Calculated properties

crystal, space group, case, functional, remark, result
MgCd4HgS6, Cm, "neutral Hg-on-Cd antisite (site 2 of 4), 36-atom cell", M05-2X, -, calculated largest E_g near the Fermi energy 4.120 eV; calculated energy separation between the highest filled and lowest empty states 4.120 eV
Mg8SiGe3, Pm-3m, "Sb substituting for Ge, 1 in 6", LAK, -, calculated largest E_g near the Fermi energy 0.544 eV; calculated energy separation between the highest filled and lowest empty states 0.000 eV
Ag4CdGe2S7, Cc, -, PBE0, -, calculated largest E_g near the Fermi energy 2.566 eV; calculated energy separation between the highest filled and lowest empty states 2.566 eV
MnScF5, C2/c, "indium incorporated on the manganese sublattice (In(Mn)), 1 in 4", DD-RSH-CAM, doubtful, calculated largest E_g near the Fermi energy 4.008 eV
Bi2CuCsS4, P21/m, "tellurium incorporated on the sulfur sublattice (Te(S)) (next to 4 Bi), 1 in 16", LDA, "doubtful: the cells may differ in a second way, such as a distortion that only some of them made, so their differences needn't come from the stated change", calculated largest E_g near the Fermi energy 0.439 eV; calculated energy separation between the highest filled and lowest empty states 0.439 eV
InHg2AgS4, I-42m, "bismuth incorporated on the mercury sublattice (Bi(Hg)), 1 in 8", HSE06, -, calculated largest E_g near the Fermi energy 1.158 eV; calculated energy separation between the highest filled and lowest empty states 0.000 eV
Ge3Si5, I-42m, "phosphorus incorporated on the germanium sublattice (P(Ge)) (site 1 of 2), 1 in 12", HSE06, -, calculated largest E_g near the Fermi energy 0.741 eV; calculated energy separation between the highest filled and lowest empty states 0.000 eV
Ga3Al5P2As6, R3m, -, HSE06, -, calculated largest E_g near the Fermi energy 1.834 eV; calculated energy separation between the highest filled and lowest empty states 1.834 eV
Bi2AgS3F, P21/m, "arsenic incorporated on the sulfur sublattice (As(S)) (6-fold site), 1 in 12", HSE06, -, calculated largest E_g near the Fermi energy 0.882 eV; calculated energy separation between the highest filled and lowest empty states 0.000 eV
Ga4TeSe3, Pmn21, -, HSE06+D3(BJ), -, calculated largest E_g near the Fermi energy 1.556 eV; calculated energy separation between the highest filled and lowest empty states 1.556 eV
Zn2Cd2S3Se, Amm2, "neutral zinc monovacancy (V(Zn)), 32-atom cell", r2SCAN+rVV10, -, calculated largest E_g near the Fermi energy 1.717 eV; calculated energy separation between the highest filled and lowest empty states 0.000 eV
Y2LuAlO6, R-3, "Hf substituting for Y, 1 in 8", HSE06, -, calculated largest E_g near the Fermi energy 3.870 eV; calculated energy separation between the highest filled and lowest empty states 1.823 eV; total magnetization of the cell 1 μ_B; highest spin moment of any atom 0.144 μ_B